crystal & space group & case & functional & result \\
\hline
Sr2Au7Zn & P-4m2 & neutral Au vacancy (site 2 of 5), 30-atom cell & PBEsol & density of states within about 0.4 eV of the Fermi level 0.371 states/eV per atom \\
Mn2Pt10AsP & I4/mmm & - & PBEsol & density of states within about 0.4 eV of the Fermi level 0.475 states/eV per atom; spin polarisation near the Fermi level 38.16 %; largest spin moment on one atom 3.845 μB; orbital moment of the most magnetic element 0.022 μB; energy of mixing from MnPt5P and MnPt5As in the P4/mmm structure 7.251 meV/atom; shear modulus (Hill average) 81.19 GPa \\
La2RhPtP2 & P3m1 & neutral Rh vacancy, 54-atom cell & r2SCAN & density of states within about 0.4 eV of the Fermi level 0.373 states/eV per atom \\
CGa$_{6}$Ti$_{10}$ & P$\bar{3}$1m & Ta$_\text{Ti}$ (site 1 of 3), 10% Ta doping & AM05 & density of states within about 0.4 eV of the Fermi level 0.856 states/eV per atom \\
AgAl$_{2}$V & P4/mmm & neutral Al$_\text{Ag}$, 32 atoms/cell & r2SCAN & density of states within about 0.4 eV of the Fermi level 0.509 states/eV per atom \\
CuMg$_{2}$Y$_{2}$ & C2/c & neutral v$_\text{Y}$, 30 atoms/cell & r²SCAN+SOC & density of states within about 0.4 eV of the Fermi level 0.792 states/eV per atom \\
Heusler AlCo$_{2}$Ta & - & Ir$_\text{Co}$, sublattice concentration 1/16 & BEEF-vdW & density of states within about 0.4 eV of the Fermi level 0.463 states/eV per atom; spin polarisation near the Fermi level 3.10 %; net spin moment of the cell 15.89 μB; largest spin moment on one atom 1.097 μB \\
L21 Ni$_{2}$SnTi & - & - & HSE03 & density of states within about 0.4 eV of the Fermi level 0.432 states/eV per atom \\
Cu$_{2}$MgY & Fm$\bar{3}$m & Ti$_\text{Y}$, sublattice concentration 1/8 & r²SCAN+SOC & density of states within about 0.4 eV of the Fermi level 0.618 states/eV per atom \\
Hf$_{2}$Ir$_{3}$Sc$_{2}$ & C2/m & - & PBEsol & density of states within about 0.4 eV of the Fermi level 0.407 states/eV per atom \\
Ga$_{3}$PdSc$_{4}$ & Pmm2 & neutral v$_\text{Ga}$ (site 1 of 3), 32 atoms/cell & r2SCAN & density of states within about 0.4 eV of the Fermi level 0.736 states/eV per atom \\
Al$_{4}$Co$_{2}$CuNi & P4/mmm & neutral v$_\text{Ni}$, 32 atoms/cell & r2SCAN & density of states within about 0.4 eV of the Fermi level 0.346 states/eV per atom; spin polarisation near the Fermi level -7.30 %; largest spin moment on one atom 1.144 μB \\
Co$_{3}$Si & P6$_{3}$/mmc & Rh$_\text{Co}$, sublattice concentration 1/18 & rMS-RPBEl & density of states within about 0.4 eV of the Fermi level 0.942 states/eV per atom \\
As$_{4}$Ca$_{2}$Cu$_{3}$Ni & P$\bar{4}$m2 & - & LDA & density of states within about 0.4 eV of the Fermi level 0.386 states/eV per atom \\
NbRuIr2 & P4/mmm & - & BEEF-vdW & density of states within about 0.4 eV of the Fermi level 0.705 states/eV per atom \\
B$_{7}$W$_{6}$Zr & P$\bar{1}$ & closely spaced dopants & r2SCAN & density of states within about 0.4 eV of the Fermi level 0.345 states/eV per atom \\